Calculations on PtIn6Ge2O9 [Fm-3m] with HSE06 yield a theoretical least direct gap of 2.71 eV and a theoretical band gap with spin-orbit coupling of 2.55 eV.